BaTiSe3 [P63/mmc]
functional: r2SCAN+rVV10
EFG asymmetry parameter η at Ti: 0.00
C$_{Q}$(⁴⁹Ti): 14.63 MHz